Simulation summary

With DFT-PBE, we obtain for HfSiC2 in P6_3mc a lowest ω_opt(Γ) (< 0 if imaginary) of 47.25 cm-1. With LAK, we obtain for NdAlGe in I4_1md (biaxial ε∥ = +2.4%, (001) plane) a volume per atom of 24.3 Å^3/atom. With SCAN, we obtain for Hg2SbBr in P3m1 an average DOS within approximately ±0.2 eV of the Fermi level of 0.349 states/eV per atom and an average vF of 6.739 10⁵ m/s. With PW91, we obtain for ordered SnS0.75Se0.25 in R-3m (at p = 1.5 GPa) a volume per atom of 25.5 Å^3/atom. Calculations on orthorhombic perovskite BaTiO3 (biaxial ε∥ = +1%, (001) plane) with SevenNet-l3i5 (machine-learned potential) yield an energy relative to the unstrained structure of 2.400 meV atom⁻¹ and a ⟨σ∥⟩ (tension positive) of 2.784 GPa. In experiments on CsF (Fm-3m), the density is 4.64 g/cm³ (single crystal). Calculations on CsCl-type CsF in Pm-3m with DFT-PBEsol yield a density of 5.494 g cm⁻³, a ⟨dNN⟩ of 3.101 Å, a unit-cell edge length a of 3.581 Å and a mean bond length between the Cs site and its 8 nearest neighbours of 3.101 Å. Calculations on ordered CdS0.75Se0.25 in Pm with DFT-PBEsol (remark: without LO-TO splitting) yield a highest phonon wavenumber at q = 0 (without LO–TO splitting) of 289 cm-1. With PBEsol0, we obtain for LaScAl2O6 in P21/c a calculated direct band gap of 5.992 eV.